DD-RSH-CAM run on calcium fluoride (CaF2) (space group No. 225), As_F center finished: nearest-neighbour distance d_NN of As (neighbour: Ca), charge -2 = 2.62 Å, As dopant offset from the lattice site at q = -2 = 0.90 Å